Zr₃Ti₃CoSe₂ (P-62m, no. 189) by SevenNet-0 (machine-learned potential) → shear modulus (VRH average) 22.19 GPa, VRH-averaged elastic modulus E 62.15 GPa, single-crystal elastic constant C11 113.8 GPa, single-crystal elastic constant C12 94.38 GPa, single-crystal elastic constant C13 91.66 GPa, single-crystal elastic constant C33 162.9 GPa
W₂Mo₂Te₃S₃Se₂ (Pm, no. 6) by OFR2 (remark: doubtful: it includes the strain energy of another functional's geometry) → enthalpy of mixing ΔH_mix from the R3m end members WMoS₃Se and WMoTe₃Se -0.287 meV/atom
LaCuSi₃ (Fmm2, no. 42) by HSE03 → computed electronic band gap 0.00 eV
KHSe (Ama2, no. 40) by PET-MAD-S 1.6 (machine-learned potential) (remark: doubtful: it relaxed to a cell whose proportions differ from the given one's by over 8%) → formation enthalpy -0.74 eV/atom; vs measured: KHSe (R-3m): formation enthalpy -35.9 kcal/mol (298 K)
Cs₂AuAlH₆ (Cm, no. 8) by DFT-PBEsol → formation enthalpy -0.21 eV/atom
Cs₄SnPb₃Sb₄ (P3m1, no. 156) by DFT-PBEsol → single-crystal elastic constant C33 25.92 GPa, single-crystal elastic constant C44 14.43 GPa, maximum zone-centre phonon frequency ω_max of the modelled cell 148.9 cm⁻¹, enthalpy of mixing ΔH_mix from the P3m1 end members CsSnSb and CsPbSb 0.489 meV/atom, Hill-averaged Poisson ratio 0.280, polycrystalline longitudinal elastic wave velocity vl 2.436 km s⁻¹
ScInAl₂N₄ (R3m, no. 160), (0001)-plane biaxial strain: +0.5% by DFT-HSE06 → computed direct band gap 3.730 eV
LiHS (Ama2, no. 40), constrained to the LiHSe lattice by DFT-HSE06 → lowest optical-branch frequency at the BZ center (negative for an imaginary mode) 119.5 cm⁻¹
SrSnTeO₆ (P312, no. 149) by vdW-DF2 → formation enthalpy -1.93 eV/atom
NiAl₂S₄ (C2/m, no. 12) by HSE12 → computed electronic band gap 2.84 eV
B₂S₃ (Cmc2₁, no. 36), -0.5% [100] uniaxial strain by DFT-r2SCAN → lowest optical-branch frequency at the BZ center (negative for an imaginary mode) 162.0 cm⁻¹, average high-frequency dielectric constant 6.711, polarization-averaged long-wavelength refractive index 2.591
CaPtWO₆ (P312, no. 149) by DFT-PBEsol (remark: doubtful) → effective mass of electrons 3.47 m_0
CsRbSe (F-43m, no. 216) by DFT-PBEsol → V/N 45.1 Å³ per atom
Au₅Ag (P-6m2, no. 187) by DFT-r2SCAN → e-ph resistivity at 300 K (I ∥ ab) 3.027 μΩ-cm, phonon-limited resistivity along the c axis at 300 K 4.947 μΩ-cm, total EPC strength λ 0.232, mean free path of electrons at 300 K 26.48 nm
HgSnSeTe (P3m1) by DFT-HSE06 → computed electronic band gap 0.00 eV
Pb₄CdTe₃Se₂ (C2/m, no. 12) by DFT-HSE06 (remark: doubtful) → directional harmonic mean hole mass ⟨1/mh*⟩⁻¹ 0.203 m_0